First-principles data

When Ca<sub>2</sub>TlCs<sub>2</sub>Cl<sub>7</sub> (I4/mmm, #139) is calculated with r2SCAN+rVV10, the volume is 32.4 Å³/atom.
We ran r2SCAN on SnCo<sub>8</sub> (I4/mmm, #139) and found that its volume is 11.8 Å³/atom.
We ran r2SCAN on GaRhY<sub>2</sub> (P4/mmm, #123) and found that its volume is 21.4 Å³/atom.
We ran r2SCAN on Ca2MgAu3 (P-3m1) and found that its volume is 21.7 Å³/atom.
When MgSrBa<sub>6</sub> (I4/mmm, #139) is calculated with r2SCAN, the volume is 58.8 Å³/atom.
We ran r2SCAN on V<sub>2</sub>Zr<sub>3</sub>Ge<sub>3</sub> (P6<sub>3</sub>/mcm, #193) and found that its volume is 17.5 Å³/atom.
We ran r2SCAN+rVV10 on Sr8GeBi5 (I-4) and found that its volume is 36.3 Å³/atom.
When Sc3PdAu2 (P4/mmm) is calculated with r2SCAN, the volume is 18.9 Å³/atom.
When TlRb<sub>2</sub>SbO<sub>4</sub> (I-4, #82) is calculated with r2SCAN, the volume is 22.4 Å³/atom.
We ran r2SCAN on Pt<sub>4</sub>CuS<sub>8</sub> (R-3m, #166) and found that its volume is 19.1 Å³/atom.
We ran r2SCAN+U on Zr<sub>2</sub>CuNaF<sub>11</sub> (P-1, #2) and found that its volume is 14.0 Å³/atom.
When Cu<sub>2</sub>CaO<sub>4</sub> (I4<sub>1</sub>/amd, #141) is calculated with r2SCAN, the volume is 13.1 Å³/atom.
When Ag<sub>2</sub>RbPSeS<sub>3</sub> (Cm, #8) is calculated with r2SCAN, the volume is 24.2 Å³/atom.
When AgK<sub>3</sub> (Fm-3m, #225) is calculated with r2SCAN, the volume is 44.4 Å³/atom.
When YbGa5 (I4/mmm) is calculated with r2SCAN, the volume is 19.4 Å³/atom.
When MnAu14Zn (Amm2) is calculated with r2SCAN, the volume is 17.2 Å³/atom.